HSEsol gives Lu6TeO12 [R-3, No. 148] a volume of 12.6 Å³ per atom.
HSE06 gives Ir3PtSn8 [Pm-3m, No. 221] (remark: without LO-TO splitting) a highest zone-center phonon of 182 cm⁻¹.
LDA gives Na2CsNbO4 [I-42m] a volume of 16.8 Å³ per atom.
rVV10 gives Cu2TeBr6 [R-3, No. 148] (under uniaxial strain of +1.2% in the [1-100] direction) a volume of 28.7 Å³ per atom.
r2SCAN gives La4SnSe2S [I4/mmm, No. 139] a density of states within about 0.4 eV of the Fermi level of 0.452 states/eV per atom, a highest zone-centre vibration of the computed cell of 227.6 cm⁻¹ and an energy of mixing from La4SnSe3 and La4SnS3 in the I4/mmm structure of 1.092 meV/atom.
LDA predicts that V3Mo3Si2 [R32, No. 155] has a density of states within about 0.2 eV of the Fermi level of 0.406 states/eV per atom.
PET-OMat-S (machine-learned potential) predicts that Cr2IrRh [P4/mmm, No. 123] (remark: doubtful: the cell and its end members may not have kept one structure) has an energy of mixing from CrRh and CrIr in the P4/mmm structure of -1.675 meV/atom.
HSE06 predicts that BaRhSi3 [I4mm] has a volume of 19.0 Å³ per atom.